Ti₃Rh (Pm3̄n), lattice fixed to that of Ti₃Au by HSE -> calculated VBM–CBM gap 0.00 eV
Rb2NaTa3O9 (P-3m1), on the lattice of K2NaTa3O9 by HISS+SOC -> calculated smallest direct gap 4.596 eV